Calculated properties

DFT (PBEsol) gives H4LiNa3 (space group Pm-3m) a V/N of 12.5 Å³/atom.
PET-MAD-S 1.6 (machine-learned potential) gives Ru3Cu4Al3 (space group Pm) an incompressibility of 173 GPa.
r2SCAN+D3(BJ) gives Mo2ReS8W (space group Pmm2) a D(E) averaged from about 0.4 eV below to about 0.4 eV above EF of 0.227 states/eV per atom.
WC predicts that the (100) surface of Fe3NiP2 (space group Pmn21) (7.0 Å film) has a vacuum work function of 4.56 eV.
PBE0@PBE predicts that CdHgS2 (11-20) (space group R3m) (8.4 Å film) has an electron affinity of 4.19 eV.
DFT (PBE) predicts that zinc at the mercury position in CdHgTe2 (space group P3m1) (1 in 9) (remark: doubtful: it includes the strain energy of another functional's geometry) has a substitutional energy of -0.19 eV.
revPBE predicts that tin at the indium position (next to 4 P) in BiGa2In2P3 (space group Cm) (25% Sn) has a D(E) averaged from about 0.4 eV below to about 0.4 eV above EF of 0.195 states/eV per atom.
DFT-LDA gives an atomically thin sheet of CdI2-type ferrous bromide (space group P-3m1) (3 layers) a vacuum work function of 5.37 eV.
DFT (PBE) predicts that LaO8Si2Ta (100) (space group I-4m2) (3.4 Å film) has a VBM depth below vacuum of 6.67 eV.
DFT (PBEsol) gives S2Se2VW (space group P3m1) a D(E) averaged from about 0.4 eV below to about 0.4 eV above EF of 0.305 states/eV per atom, a spin polarization around the Fermi energy of -17.63 % and a largest local spin magnetic moment μ_spin of 0.854 Bohr magnetons.
AM05 predicts that germanium at the gallium position in Ga2LiPd (space group Fm-3m) (1 in 16) (remark: doubtful: it includes the strain energy of another functional's geometry) has a substitutional energy of 0.36 eV.
HSE06 hybrid DFT gives Se substituting for As (site 1 of 2) in Al7P2As2Sb3 (space group Cm) (1 in 6) a calculated largest energy gap near the Fermi level of 0.586 eV and a largest local spin magnetic moment μ_spin of 0.026 Bohr magnetons.